A C atom (bonded to H and 2 C) of intact adsorbed acetylacetone (enol) on aminated (001) surface of monoclinic HfO$_2$ with 3.8 bridging NH$_2$ and 3.8 bridging OH groups per nm² (coverage 0.95 per nm²) was studied in HSE06 ΔSCF on r2SCAN+rVV10 geometries (remark: not checked against measurements; the surface is metastable, as it has a lower form; at best metastable, as a reacted form is lower), where its core-level C 1s binding-energy shift (relative to C bonded to H and 2 C in gaseous Hacac) equals -0.21 eV.
A C atom (bonded to 3 H and N; C-N 1.45 Å; one of 3 alike) of intact adsorbed Hf(NEtMe)4 on dried amorphous SiO2, with strained, exposed Si and 1.4 free OH per nm² (coverage 0.69 per nm²) was studied in r2SCAN ΔSCF on r2SCAN+rVV10 geometries (remark: not checked against measurements; one small patch, and a learned potential made the glass; the surface is metastable, as it has a lower form; at best metastable, as a reacted form is lower), where its core-level C 1s binding-energy shift (relative to C bonded to 3 H and N in gaseous Hf(NEtMe)4, a mean over 4 such atoms) equals 0.30 eV, its initial-state part of the C 1s shift (relative to C bonded to 3 H and N in gaseous Hf(NEtMe)4, a mean over 4 such atoms) equals 0.86 eV and its final-state (screening) part of the C 1s shift (relative to C bonded to 3 H and N in gaseous Hf(NEtMe)4, a mean over 4 such atoms) equals -0.56 eV.
A C atom (bonded to 1 F at 1.43 Å and 3 Si at 1.90 to 1.96 Å; bonded to the added F; 0.9 Å into the 4H-SiC from the interface at the C face (000-1) of 4H-SiC) at a C dangling bond (backed by three Si) with added F (charge 0; 0.2 Å into the 4H-SiC from the interface at the C face (000-1) of 4H-SiC) in a stack of 4H-SiC with a nitrided SiO$_2$ dielectric on its polar faces was studied in PBEsol ΔSCF on HSE06 geometries (remark: atoms' shifts narrowly missed their lab check; one small model of the interface), where its core-level C 1s binding-energy shift (relative to the same atom without the defect) equals 1.94 eV, its initial-state part of the C 1s shift (relative to the same atom without the defect) equals 1.99 eV and its final-state (screening) part of the C 1s shift (relative to the same atom without the defect) equals -0.05 eV.
Within HSE06 ΔSCF on r2SCAN+rVV10 geometries, a C atom (in C4H13AlN; bonded to 3 H and N; one of 2 alike) of the adsorbed product of the step O-H* + AlH3(NEtMe2) → O-AlH2(NEtMe2)* + H2 on hydroxylated α-Al$_2$O$_3$(0001) slab carrying 15.3 bridging OH groups per square nanometer of surface (coverage 0.73 per nm²) (remark: not checked against measurements; the product may have lower forms) is found to have a core-level C 1s binding-energy shift (relative to C bonded to 3 H and N in gaseous AlH3(NEtMe2)) of -1.81 eV.